Simulation summary

Crystal	Theory	Remark	Schottky barrier height for electrons [eV]	Schottky barrier height for holes [eV]
Pt (111) [Fm-3m] on top of CsBr (110) [Pm-3m]	r2SCAN+rVV10 with HSE06 band edges	this method failed a lab check: a barrier's change between two metals on one substrate	3.09	2.48
TaC (100)/1L-TiS3 junction	r2SCAN+rVV10 with HSE06 band edges	the sheet didn't stay whole; this method failed a lab check: a barrier's change between two contacts, against spectra	0.0432	1.07